Computed values

With PBEsol on rescaled r2SCAN geometries, we obtain for C at a vacancy trap on the Ti sublattice of dititanium nitride (Ti2N) (space group P42/mnm, #136) (C coordinated by 6 Ti and 1 N, vacancy formation energy included, C from CH4 releasing H2, removed Ti referenced to elemental Ti) (remark: not checked against measurements) a solution energy (without zero-point energy) of 4.72 eV and a solution energy (with zero-point energy from r2SCAN) of 4.18 eV.

Calculations on thermal-mode ALD Mo on Mo(110) (precursor: MoF6, co-reactant: CH3CH2OH) (doses: 10 Pa for 2 s then 100 Pa for 10 s, with 5 s purges) with a mean-field microkinetic model on optB88-vdW//rev-vdW-DF2 (worse than guessing on published processes) (remark: this model missed its lab check; no growth of Mo, with solid MoF3 favoured; that may be false, as this functional puts deposition too far uphill) yield a net Mo growth per cycle (100 °C) of 0.00 atoms/nm², a net Mo growth per cycle (200 °C) of 0.00 atoms/nm², a net Mo growth per cycle (300 °C) of 0.00 atoms/nm² and a net Mo growth per cycle (400 °C) of 0.00 atoms/nm².

Calculations on a single hafnium solute atom on a substitutional site 3.0 Å below the (10-10) surface of ruthenium with rev-vdW-DF2 (remark: this method missed its lab check on pure metals) yield a substitution energy (Hf taken from solid Hf, Ru returned to solid Ru) of -0.94 eV and a segregation energy (from the like site 4.6 Å deep, negative if this site is favored) of -0.22 eV.

With hybrid DFT (HSE06), we obtain for Al4 Pt13 Y6 (space group Im-3m, #229) (crystal structure from r2SCAN) a mean Fermi velocity of 5.66 ×10⁵ m/s.

With rev-vdW-DF2, we obtain for the band of the rock of CH3 bonded to N (mixed with the antisymmetric N-C stretch of CH3 bonded to N; skeletal bend at Hf bonded to N and six O; the 3rd highest in wavenumber of 3 such; one mode per cell) at the reacting site after the step SiMe3(NMe2) → SiMe3* + NMe2* on bare (-111) surface of monoclinic HfO2 (slab model with a cell area of 1.3 nm²) (remark: such values missed their lab check in r2SCAN+rVV10; the product may have lower forms) a harmonic wavenumber of 1012 cm-1.

With B2GP-PLYP-D3(BJ)//ωB97X-D3(BJ), we obtain for gaseous Fe(CO)4(PH3) (name: tetracarbonyl(phosphine)iron) (remark: not checked against measurements; the double hybrid and the other functionals disagree; spin-contaminated) an adiabatic electron affinity (the anion is in loosely held pieces) of -1.05 eV.

With HSE06-D3(BJ)//r2SCAN+rVV10, we obtain for the reaction Zr(C2H5)3* + F* → Zr vacancy + ZrF(C2H5)3(g) at a top Zr atom (originally bonded to 6 F) on β-phase ZrF4(100) (in-plane supercell area: 1.54 nm2) (remark: not checked against measurements) a desorption energy of the etch product of 2.18 eV.

Calculations on a single Ru adatom on the Co(0001) surface whose outermost layer is one-quarter In with transition-state theory on RPBE (remark: not checked against measurements; the adatom is metastable, as it's lower once it enters or rearranges the surface; the added element's arrangement is assumed; the prefactor is assumed, and may be tenfold off) yield a rate per path of exchange with a surface atom (25 °C) of 3.8e-12 s⁻¹, a rate per path of exchange with a surface atom (100 °C) of 2.3e-07 s⁻¹, a rate per path of exchange with a surface atom (250 °C) of 0.067 s⁻¹ and a rate per path of exchange with a surface atom (400 °C) of 71 s⁻¹.

Calculations on an O atom (bonded to 2 Ga and 1 Zn; 3.32 Å from the defect) at an O vacancy (charge 0; the missing O was bonded to 1 Ga and 3 Zn; nearest metals Zn at 1.5 Å, Ga at 1.7 Å, Zn at 1.8 Å, Zn at 2.5 Å and Ga at 3.3 Å) in gallium zinc oxide (amorphous, 1 Ga per 1 Zn) with LAK on r2SCAN geometries (remark: such values missed their lab check; a learned potential made the glass; the sign means little, as η is near 1) yield a quadrupole coupling C_Q of ¹⁷O of -4.40 MHz.

Calculations on a N2 molecule at an interstitial site in amorphous InGaZnO with an In:Ga:Zn ratio of 4:1:1 (adjacent to a void, where the charge 0 state is an N2 molecule with no metal bound to either N, Fermi energy at the conduction band edge, relative to gaseous N2) with HSE06 (relaxed in HSE06) (remark: a learned potential made the glass; not checked against measurements; without dispersion; one site in one model) yield a formation energy (charge 0) of 1.47 eV.

Calculations on a Ga atom (bonded to 4 O at 1.83 to 1.88 Å) in a-InGaZnO (In:Ga:Zn = 1:4:1) (defect-free, melt-quenched sample 1) with r2SCAN with semicore states (remark: such values missed their lab check; a learned potential made the glass) yield a quadrupole coupling C_Q of ⁷¹Ga of 15.0 MHz.

Calculations on the reaction Ni(EtCp)2* + H* → Ni(EtCp)* + EtCpH* on Ni/Si-terminated NiSi(111) (EtCpH: 1-ethylcyclopentadiene) with harmonic transition-state theory on RPBE//rev-vdW-DF2 (remark: the path may rise further; only an estimate, as no saddle converged) yield a log10 of the forward rate constant in s⁻¹ (200 °C, per site at unit coverages) of -7.1, a log10 of the forward rate constant in s⁻¹ (300 °C, per site at unit coverages) of -3.6, a log10 of the forward rate constant in s⁻¹ (400 °C, per site at unit coverages) of -1.1 and a log10 of the backward rate constant in s⁻¹ (300 °C, per site at unit coverages) of -15.8.